Computed values

Task: estimate the r2SCAN+U result for CsCr2SnO8 in C2/m.
Answer: total magnetic moment per atom 0.1 μ_B/atom

Task: estimate the r2SCAN result for Li4SrN2 in I41/amd.
Answer: N 2p PDOS per atom integrated over occupied states 4.9 and occupied N 2p band center relative to the valence band maximum -0.79 eV